crystal	system	theory	result
Pbcn-phase Hf0.75Zr0.25O2 with Mg substituting 6.25% of the cations, compensated by O vacancies at 3.12% of O sites	0 GPa, Hf23Zr7Mg2O62 quasirandom supercell, single configuration	r2SCAN+rVV10	Q_Bader(Mg), mean 1.76 e; Q_Bader(Hf), mean 2.73 e; Q_Bader(Zr), mean 2.69 e; Q_Bader(O), mean -1.37 e
polar orthorhombic (Pca21) HfO2 with Mg on 3.12% of the cation sites, compensating vacancies on 1.56% of the O sites and uncompensated vacancies on 1.56% of the O sites	stress-free, one quasi-random Hf31MgO62 cell	r2SCAN+rVV10	Q_Bader(Mg), mean 1.77 e; Q_Bader(Hf), mean 2.69 e; Q_Bader(O), mean -1.37 e